Calculated properties

## CoNi5 (P-62m)
SevenNet-0 (machine-learned potential) results
formation energy from the elements: 0.03 eV per atom

## Sr$_2$LiAuP$_2$ (No. 25)
r²SCAN+SOC results
remark: doubtful: it includes the strain energy of another functional's geometry
formation energy from the elements: -1.05 eV per atom

## ordered Sn$_{0.5}$Ge$_{0.5}$Pb$_2$ (No. 156)
DFT-r2SCAN results
formation energy from the elements: 0.22 eV per atom

## B$_4$N$_3$P (No. 38)
DFT-HSE06 results
remark: doubtful: it includes the strain energy of another functional's geometry
formation energy from the elements: -0.60 eV per atom